crystal; symmetry; system; functional; remark; result
4H-CSi; P63mc; Be_Si–B_Si center, 4H polytype, charge 0, spin 1/2, on the hexagonal site of Si and the hexagonal site of Si, about C1 symmetry, nucleus: Si with 4 C at 1.87 to 1.90 Å, 1.87 Å from the atom with the most spin; r2SCAN on HSE06 geometries; "the cell is far too small for this state; the isotropic part lacks core polarization"; "isotropic hyperfine constant a(²⁹Si) 8.39 MHz; ²⁹Si anisotropic hyperfine parameter b (with A∥ = a + 2b) -0.44 MHz"
tungsten nitride (WN); Pm-3m; Be_N defect; r2SCAN; -; "Be Bader charge 1.74 e; μ(Be) 0 μ_B; relaxation volume 2.3 Å3; shortest Be-N interatomic distance 1.81 Å"
amorphous indium-zinc oxide (5:1 In:Zn); -; "In atom (with a share of the trapped electrons; neighbours O at 2.09, 2.10, 2.12 and 2.22 Å; nearest metal In at 2.90 Å; 1.9 Å from the defect) at an O vacancy (charge 0; the missing O was bonded to 4 In; nearest metals In at 1.9 Å, In at 1.9 Å, In at 2.3 Å, In at 2.4 Å and In at 3.8 Å)"; r2SCAN; "such values missed their lab check, which had only other elements; a learned potential made the glass; it may ionize in a larger cell"; "quadrupole coupling constant C_Q of ¹¹⁵In -79 MHz; EFG tensor asymmetry 0.81"
hafnium zirconium oxide (HfZrO4); Pc; Si_Hf–Al_Zr center, polar orthorhombic phase, Hf and Zr in alternate (001) planes, charge 0, spin 1/2, about C1 symmetry, nucleus: Zr with 7 O at 2.03 to 2.33 Å, 3.58 Å from the atom with the most spin; PBEsol on HSE06 geometries; a lower, rearranged state exists; "e²qQ/h (⁹¹Zr) -33.7 MHz; net spin within the atom's Voronoi cell -0.001 electrons"